Simulation summary

- Cr₄OF₁₁ (C2): r2SCAN+U E_hull 28 meV/atom, mass density 3.93 g/cc